Compound & Symmetry & Case & Method & Remark & Highest atom-resolved magnetic moment [Bohr magnetons] \\
\hline
AlOs & Pm$\bar{3}$m, No. 221 & unsupported Ø 0.8 nm nanowire with [110] axial orientation, made, wire stoichiometry Al$_8$Os$_8$, 16 atoms in the 1D unit cell & PBEsol on rescaled r2SCAN geometries & partly reconstructed from the ideal cut; functionals differ widely on its moments; its moments gain little, and may vanish with more k-points & 0.00 \\